DFT results

| Compound | Space group | Case | Functional | Remark | Result |
|---|---|---|---|---|---|
| NH3 adsorbed on bare W(110) | - | coverage 0.88 per nm², intact | rev-vdW-DF2 | the same calculation in r2SCAN+rVV10 missed its lab check | adsorption energy (negative if bound) -1.22 eV |
| WSi<sub>2</sub>(001) slab | I4/mmm | C11b structure type, 15.6 Å slab optimized with 1×1 in-plane periodicity, bulk cut between planes spaced 1.32 Å to expose silicon on each face, tungsten atom 1.25 Å deeper than the outermost atom | DFT-r2SCAN | - | outward displacement from the bulk site -0.03 Å; lateral displacement from the bulk site 0.00 Å; Bader charge 0.04 e; shortest W-Si distance 2.558 Å |
| amorphous SiO<sub>2</sub> surface bearing 4.1 OH groups per nm² | - | reaction O-[C3H9Si]* + HfCp2Cl2 → O-Hf(C5H5)2Cl* + [C3H9Si]Cl (HfCp2Cl2 = dichlorobis(cyclopentadienyl)hafnium) at a full inhibitor layer of (dimethylamino)trimethylsilane (bound by SiMe3(NMe2) + H* → SiC3H9* + C2H7N; 2.8 per nm²), less one molecule per cell,, 1.45 nm² surface unit cell | rev-vdW-DF2//r2SCAN+rVV10 | not checked against measurements; one patch of a glass that a learned potential made; the slab has a lower form | reaction energy (from the separated reactants to the adsorbed products) 1.10 eV; reaction energy (from the separated reactants to the separated products) -0.08 eV |
| amorphous Al<sub>2</sub>O<sub>3</sub> surface bearing 7.2 OH groups per nm² | - | reaction O-H* + Ru(tmm)(CO)3 → O-Ru(CO)3(tmm·H)* (Ru(tmm)(CO)3 = tricarbonyl(trimethylenemethane)ruthenium) at a full inhibitor layer of acetic acid (bound by AcOH + OH* → C2H3O2* + H2O; 5.4 per nm²), 1.11 nm² surface unit cell | r2SCAN+rVV10 | not checked against measurements; a surface atom is drawn up, over an unknown barrier; from a constrained structure, not a true saddle; one patch of a glass that a learned potential made; the reference layer relaxed to a lower form; the slab has a lower form | transition-state energy (relative to the separated reactants) 3.43 eV; activation barrier (from the adsorbed state) 3.99 eV; shift of the transition-state energy by the inhibitor (inhibited less uninhibited surface, each at its best site) 2.96 eV |